DFT results

Formula, Symmetry, Case, Theory, Remark, e²qQ/h for ¹⁷O [MHz], net unpaired spin inside the atomic Voronoi polyhedron [electrons]
α-Al2O3, R-3c, "defect pair of a C substitutional on O and a Zn substitutional on Al, charge -1, spin 1, about C1 symmetry, nucleus: O with 4 Al at 1.84 to 1.97 Å, 2.71 Å from the atom with the most spin", r²SCAN on HSE06 geometries, -, 2.04, 0.042
monoclinic HfO2, P2_1/c, "defect pair of a S substitutional on O and a Sc substitutional on Hf, charge 0, spin 1/2, on the O site with 3 Hf at a mean 2.08 Å, about C1 symmetry, nucleus: O with 2 Hf at 2.04 to 2.07 Å and 1 Sc at 2.25 Å, 2.35 Å from the atom with the most spin", r²SCAN on HSE06 geometries, this charge is never the stable one, -3.45, 0.271